Simulation summary

formula & symmetry & theory & result \\
\hline
Ba2OBr2 & Ibam & r²SCAN+rVV10 & mean Bader basin volume (Ba) 27.8 Å³; mean Bader basin volume (O) 16.1 Å³; mean Bader basin volume (Br) 41.5 Å³ \\
C$_{18}$H$_{14}$N$_{2}$O$_{3}$ & No. 2 & r²SCAN+rVV10 & mean Bader basin volume (C) 9.5 Å³; mean Bader basin volume (H) 6.1 Å³; mean Bader basin volume (O) 16.5 Å³; mean Bader basin volume (N) 13.8 Å³ \\
AgHf$_{4}$N$_{3}$ & No. 166 & r²SCAN & mean Bader basin volume (Ag) 23.4 Å³; mean Bader basin volume (Hf) 12.8 Å³; mean Bader basin volume (N) 12.0 Å³ \\
CaMgAu2Ga & I-4m2 & r²SCAN & mean Bader basin volume (Ca) 14.6 Å³; mean Bader basin volume (Mg) 6.3 Å³; mean Bader basin volume (Au) 32.4 Å³; mean Bader basin volume (Ga) 19.8 Å³ \\
K4SnSb2F14 & P-1 & r²SCAN & mean Bader basin volume (K) 19.0 Å³; mean Bader basin volume (Sn) 9.3 Å³; mean Bader basin volume (Sb) 19.8 Å³; mean Bader basin volume (F) 15.4 Å³ \\
C$_{3}$Na$_{2}$O$_{9}$Pb$_{2}$ & No. 38 & r²SCAN & mean Bader basin volume (Na) 9.0 Å³; mean Bader basin volume (Pb) 20.4 Å³; mean Bader basin volume (C) 3.4 Å³; mean Bader basin volume (O) 16.0 Å³ \\
BaC$_{4}$O$_{12}$Zn$_{3}$ & No. 155 & r²SCAN & mean Bader basin volume (Ba) 21.6 Å³; mean Bader basin volume (Zn) 9.0 Å³; mean Bader basin volume (C) 3.1 Å³; mean Bader basin volume (O) 13.2 Å³ \\
BaIn$_{6}$La & No. 25 & r²SCAN & mean Bader basin volume (Ba) 28.4 Å³; mean Bader basin volume (La) 26.8 Å³; mean Bader basin volume (In) 30.0 Å³ \\
ordered Sr$_{0.8125}$Ca$_{0.1875}$ & No. 38 & r²SCAN & mean Bader basin volume (Sr) 49.2 Å³; mean Bader basin volume (Ca) 75.8 Å³ \\
Ta2Ir2Au & P4/mbm & r²SCAN & mean Bader basin volume (Ta) 12.7 Å³; mean Bader basin volume (Ir) 19.3 Å³; mean Bader basin volume (Au) 20.4 Å³ \\
FeNi$_{2}$P & No. 62 & r²SCAN & mean Bader basin volume (Fe) 10.8 Å³; mean Bader basin volume (Ni) 10.8 Å³; mean Bader basin volume (P) 12.8 Å³ \\
Ga$_{4}$La$_{2}$NiPd$_{3}$ & No. 115 & r²SCAN & mean Bader basin volume (La) 21.9 Å³; mean Bader basin volume (Ni) 16.5 Å³; mean Bader basin volume (Pd) 21.9 Å³; mean Bader basin volume (Ga) 16.3 Å³ \\
BaO$_{6}$PtSr$_{2}$ & No. 14 & r²SCAN & mean Bader basin volume (Ba) 23.2 Å³; mean Bader basin volume (Sr) 17.2 Å³; mean Bader basin volume (Pt) 11.3 Å³; mean Bader basin volume (O) 14.7 Å³ \\
AgAl$_{2}$ & No. 164 & r²SCAN & mean Bader basin volume (Ag) 20.3 Å³; mean Bader basin volume (Al) 14.4 Å³ \\
GaLa$_{3}$Ni$_{3}$ & No. 63 & r²SCAN & mean Bader basin volume (La) 23.7 Å³; mean Bader basin volume (Ni) 18.8 Å³; mean Bader basin volume (Ga) 20.6 Å³ \\
Cu$_{2}$LaScSn$_{2}$ & No. 164 & r²SCAN & mean Bader basin volume (La) 24.8 Å³; mean Bader basin volume (Sc) 11.6 Å³; mean Bader basin volume (Cu) 18.0 Å³; mean Bader basin volume (Sn) 29.5 Å³ \\